Crystal & Symmetry & System & Functional & Remark & Result \\
\hline
gaseous GeH2(tBu) & - & name: (tert-butyl)dihydridogermanium & PBE0-D3(BJ)//ωB97X-D3(BJ) & not checked against measurements & IP_vert 7.78 eV; adiabatic ionization energy 6.95 eV; vertical first electron affinity 0.84 eV; adiabatic electron affinity EA_ad 1.49 eV; first VDE of the corresponding monoanion 1.96 eV \\
amorphous indium zinc oxide with an atomic In:Zn ratio of 1:2 & - & Zn atom (bonded to 4 O; 3.97 Å from the defect) at an O vacancy holding two H (charge +2; as one H on metal and a hydroxyl; the missing O was bonded to 2 In and 2 Zn; nearest metals Zn at 1.9 Å, In at 2.0 Å, In at 2.3 Å, Zn at 3.0 Å and Zn at 3.5 Å) & DFT-r2SCAN & not checked against measurements; a learned potential made the glass; without the cell's charged background, about 0.2 eV higher per unit of positive charge; with the core hole its sign may differ & Zn 1s XPS binding energy shift (initial-state approximation) referenced to the mean of all Zn sites in the defect-free film -0.05 eV; initial-state Zn 1s core-level shift (CLS) from the same atom's binding energy in the pristine structure 0.01 eV \\
the gas-phase dissociative ionization e⁻ + CuCl → Cu⁺ + Cl + 2 e⁻ & - & - & ωB97M-V//ωB97X-D3(BJ) & not checked against measurements & thermochemical threshold E_th(0 K) 11.49 eV \\
Zr + Tc system (two neutral atoms in free space) & - & lowest state found, referenced to the free atoms & scalar-relativistic Hartree-Fock & not checked against measurements & energy relative to the separated atoms at R = 0.7 Å 847.8 eV; energy relative to the separated atoms at R = 0.8 Å 516.3 eV; energy relative to the separated atoms at R = 0.9 Å 310.1 eV; energy relative to the separated atoms at R = 1 Å 185.8 eV; energy relative to the separated atoms at R = 1.1 Å 112.2 eV; energy relative to the separated atoms at R = 1.2 Å 67.99 eV \\
amorphous In-Ga-Zn oxide (In:Ga:Zn = 4:2:3) & - & O atom (of a hydroxyl; neighbours Zn at 2.03 Å (which has 4 O), Zn at 2.05 Å (5 O), In at 2.26 Å (5 O); H at 0.979 Å; 0.98 Å from the defect) at interstitial H (charge +1; as a hydroxyl; nearest metals Zn at 2.3 Å, Zn at 2.4 Å, Zn at 2.4 Å, In at 2.5 Å and Ga at 3.0 Å) & r2SCAN with half a core hole & such values missed their lab check; a learned potential made the glass & change in oxygen K-edge X-ray absorption onset energy from that of the same atom without the defect 2.49 eV; centre-of-gravity shift of the O K-edge absorption spectrum with respect to the same atom in the defect-free cell 1.23 eV \\
gas-phase dissociative electron attachment e⁻ + Ti(MeCp)Br3 → Ti(MeCp)Br2⁻ + Br & - & - & r2SCAN-D4//ωB97X-D3(BJ) & not checked against measurements & thermochemical threshold E_th(0 K) 1.77 eV \\
AlN & P63mc & TED, Burgers vector 1/3⟨11-20⟩, line along [0001], glide plane (1-100), core structure: open 10 ring, dipole array with cores 18 Å apart & dielectric-dependent r2SCAN hybrid on r2SCAN geometries & not checked against measurements & E_core + E_el per unit length of dislocation 2.933 eV/Å \\
bare (100) face of TiN & - & O atom (in C3H5O2; bonded to C, and to Ti of the surface; one of 2 alike) of reacted EtCOOH (split into C3H5O2 (on Ti) and H (on Ti)), adsorbate coverage of 0.86 per nm² & PBEsol ΔSCF on r2SCAN+rVV10 geometries & not checked against measurements; other products may be lower & core-level O 1s binding-energy shift (relative to O bonded to C in gaseous EtCOOH, after adding the adsorbate-free surface's work function) -3.25 eV \\
Zn⁺ + NCO⁻ ion-pair channel in electron collisions with gas-phase Zn(NCO) & - & - & CCSD(T)//ωB97X-D3(BJ) & not checked against measurements & thermochemical threshold E_th(0 K) 7.82 eV \\
borosilicate glass (4 B : 15 Si) with a single Al interstitial & - & charge state +2, averaged over the lowest-energy site in each cell & DFT-r2SCAN & the glass is a bond-switching model & Bader partial charge of aluminum 2.22 e; spin moment of the whole cell (N↑ − N↓) 1 Bohr magnetons \\
diamond-cubic Ge & Fd-3m & interstitial Ta & DFT-r2SCAN & the spin is unsure; a lower state may be missing & number of unpaired electrons in the +1 charge state 0.0; number of unpaired electrons in the 0 charge state 1; local magnetic moment on the Ta atom in charge state 0, within its PAW sphere 0.28 Bohr magnetons \\
gaseous B(CF3)2 & - & name: bis(trifluoromethyl)boron & ωB97M-V//ωB97X-D3(BJ) & a ground state's spin is unsure & B 2p character of the excess-electron orbital in the relaxed anion 72 %; F 2p character of the excess-electron orbital in the relaxed anion 10 %; C 2p character of the excess-electron orbital in the relaxed anion 8 %; fraction of the excess-electron orbital not spanned by the occupied free-atom shells at the anion equilibrium geometry 9 %; excess-electron orbital RMS radius (optimised anion) 1.6 Å \\
θ-Al2O3 & C2/m & (Va_O–Va_Al) defect complex, charge 0, spin 1/2, on the Al site with 4 O at a mean 1.77 Å and the O site with 3 Al at a mean 1.83 Å, about Cs symmetry, nucleus: O with 2 Al at 1.89 Å, with the most spin & DFT-HSE06 & - & oxygen-17 hyperfine interaction tensor eigenvalue closest to zero 83.2 MHz; ¹⁷O principal hyperfine coupling constant (middle by magnitude) 84.3 MHz; ¹⁷O HFC principal value A_ii (greatest in magnitude) -316 MHz; core correction A_1c to the ¹⁷O Fermi-contact hyperfine coupling 112 MHz \\
4H-SiC & - & point defect Tc_Si, at a hexagonal (h) Si lattice site, total spin moment 1 μB in the 0 charge state and 0 μB in the -1 charge state & DFT-r2SCAN & such barriers missed their lab check, and real ones can be far lower & E_b,n (classical, CC diagram, q = 0 before capture) 0.17 eV; electron capture barrier from Marcus theory (initial charge state 0) 0.15 eV \\
the reaction Mo((CH3)3CN)2(HN(CH3)2)(NH)* → Mo((CH3)3CN)2(NH)* + HN(CH3)2* on Mo/N-terminated β-Mo2N(001) & - & - & r2SCAN+rVV10//rev-vdW-DF2 & the same calculation in rev-vdW-DF2 missed its lab check & activation barrier relative to the adsorbed reactant 0.26 eV \\
amorphous indium zinc oxide with an atomic In:Zn ratio of 2:1 & - & In atom (bonded to 6 O; 3.07 Å from the defect) at interstitial H (charge -1; as a hydroxyl; nearest metals Zn at 2.2 Å, In at 2.6 Å, Zn at 2.9 Å, In at 3.1 Å and In at 3.1 Å) & LAK on r2SCAN geometries & such values missed their lab check, which had only other elements; a learned potential made the glass; the structure isn't a minimum in HSE06; it may ionize in a larger cell; metals trap two of the electrons, and in HSE06 such forms are almost never as stable as charge +1; includes a lasting rearrangement of the glass & ¹¹⁵In nuclear quadrupole coupling constant (C_Q) -126 MHz \\